DFT results

At the HSE06-D3(BJ)//r2SCAN+rVV10 level, the reaction N-H* + MoCl5 → N-MoCl4* + HCl at a full inhibitor layer of butanoic acid (bound by nPrCOOH + NH2* → C4H7O2* + NH3; 4.3 per nm²) on non-crystalline Si3N4 with 4.3 surface NH2 and 4.3 surface NH per square nanometer (in-plane cell area 1.16 nm²) (remark: not checked against measurements; from a constrained structure, not a true saddle; its edge-sharing tetrahedra may be unusually reactive; its electronic state is in doubt; one patch of a glass that a learned potential made; the slab has a lower form) shows a transition-state energy relative to the adsorbed state of 1.67 eV.
According to r2SCAN on r2SCAN+rVV10 geometries, the reaction Ga-O + H2O → Ga-OH + H-O of one molecule with one Ga-O bond in glassy Ga2O3 (one bond selected for low E_product, r = 1.79 Å, θ(Ga–O–Ga) = 103°, nearest neighbors of attacked Ga: 4 O, of leaving O: 2 Ga) (remark: barely checked against measurements; a learned potential made the glass; other bonds change too; probably about 0.2 eV too low, to judge by coupled cluster on molecules; the search is unsure in glasses with a metal; includes the molecule's move from another atom, where it may react more easily; the attacked bond doesn't fully break) has an activation energy E_a from the lowest-energy pre-reaction state at the bond of 0.62 eV.
At the ωB97M-V//r2SCAN+rVV10 level, the reaction HfCl4 → HfCl3* + Cl* (opening one of the surface's Si-O bonds) on SiO2 (amorphous, Si-CH3 surface density 4.1/nm²) (in-plane cell area 1.45 nm²) (remark: r2SCAN+rVV10 missed its lab check on barriers; an unconfirmed saddle; may include the release of crowding strain; one patch of a glass that a learned potential made; the slab may have a lower form) shows a transition-state energy relative to the adsorbed state of 1.96 eV and an apparent barrier (transition state vs. separated reactants) of 0.89 eV.
At the rev-vdW-DF2 on r2SCAN+rVV10 geometries level, the reaction Si-C + H2O → Si-OH + H-C of one molecule with one Si-C bond in amorphous Si40O40N18C10H14 cell representing SiOCN with 11 at.% H (at the bond site of the lowest-energy saddle point identified) (remark: barely checked against measurements; the glass is a bond-switching model; probably about 0.2 eV too low, to judge by coupled cluster on molecules) shows an activation energy E_a from the lowest-energy pre-reaction state at the bond of 1.28 eV.
According to rev-vdW-DF2//r2SCAN+rVV10, the reaction MoF6 → MoF6* (between the inhibitors) at a full inhibitor layer of aniline (bound by aniline → C6H6N* + ½ H2; 4.5 per nm²) on TiN (100), bare (in-plane cell area 1.78 nm²) (remark: not checked against measurements; the adsorbed precursor is ionized, so this holds only at about one per cell; the top may be a constrained point on the way into the layer) has a transition-state energy relative to the adsorbed state of 1.71 eV.
According to HSE06-D3(BJ)//r2SCAN+rVV10, the reaction GeH3* + H* → GeH2* + H2(g) (elimination from an adsorbed fragment; the group's H leaves with the other site's H) at two bonded surface atoms (Si-GeH3 and Si-H) on Si(110) surface with its remaining dangling bonds terminated by H (in-plane supercell area 1.25 nm²) (remark: not checked against measurements; may be too high, as the path was followed without spin) has a forward activation energy of 2.36 eV and an effective energy barrier including the desorption step (largest climb from any state to any later state) of 2.41 eV.
At the HSE06-D3(BJ)//r2SCAN+rVV10 with a ωB97M-V cluster correction level, the reaction PH2C(CH3)3(g) → PHC(CH3)3* + H* (dissociative adsorption) at the two atoms of one dimer (bare Ge and bare Ge) on otherwise H-passivated Ge(001)-2×1 surface (in-plane supercell area 2.56 nm²) (remark: r2SCAN+rVV10 missed its lab check on barriers) shows a forward reaction barrier from the adsorbed state of 1.18 eV, an apparent activation energy (TS relative to the separated reactants) of -0.36 eV and a reverse activation energy of 1.65 eV.
According to rev-vdW-DF2//r2SCAN+rVV10, the reaction [C6H6N]* + MoOCl4 → Cl* + [C6H6N]MoOCl3 at a full inhibitor layer of aniline (bound by aniline + OH* → C6H6N* + H2O; 4.5 per nm²) on amorphous Al2O3 surface bearing 7.2 OH groups per nm² (in-plane cell area 1.11 nm²) (remark: not checked against measurements; a higher saddle may lie on the way; from a constrained structure, not a true saddle; one patch of a glass that a learned potential made; the adsorbed precursor is ionized, so this holds only at about one per cell; the constraint may raise the top; the slab has a lower form) has a transition-state energy relative to the adsorbed state of 3.74 eV.
According to HSE06-D3(BJ)//r2SCAN+rVV10, the reaction H* + H* → H2(g) (recombinative desorption) at the two atoms of one dimer (Si-H and C-H) on Si(001)-(2×1):H (in-plane supercell area 2.36 nm²) (remark: r2SCAN+rVV10 missed its lab check on barriers) has a forward activation energy of 3.05 eV and a reverse activation barrier measured from the adsorbed final state of 0.72 eV.
According to RPBE//r2SCAN+rVV10, the etch step CH3Cl(g) → CH3 (on 1 Al and 1 N) + Cl (on 1 Al) (CH3Cl breaking its C-Cl bond) on unpassivated AlN(10-10) surface (A_cell = 0.93 nm²) (remark: not checked against measurements) has a ΔE‡ relative to the adsorbed reactants of 1.33 eV, an E(TS) − E(separated reactants) of 0.94 eV and a reverse activation energy of 2.77 eV.
According to HSE06-D3(BJ)//r2SCAN+rVV10, the reaction O-H* + Ru(EtCp)2 → O-Ru(EtCp)* + EtCpH (Ru(EtCp)2 = bis(ethylcyclopentadienyl)ruthenium) on amorphous WO3 with 4.1 OH/nm² (model of the native oxide on W) (in-plane cell area 1.46 nm²) (remark: r2SCAN+rVV10 missed its lab check on barriers; a lower path may exist; one patch of a glass that a learned potential made) has a transition-state energy relative to the adsorbed state of 1.12 eV and an apparent barrier (transition state vs. separated reactants) of -0.13 eV.
According to r2SCAN+rVV10, the reaction SiH2* → Si* + H2(g) (elimination from an adsorbed fragment; the group's H leaves with one of its own H atoms) bridging the two atoms of one dimer (Ge and Ge) on otherwise H-covered Si(001)-2×1, with its top layer of Ge (2.36 nm² cell) (remark: not checked against measurements; a higher saddle may lie on the way) has a forward activation energy of 1.81 eV and a reverse activation barrier measured from the adsorbed final state of 0.24 eV.